First-principles data

Crystal  Symmetry  Functional  Volume [Å³ per atom]
KNa2CdH5  Immm  r²SCAN  15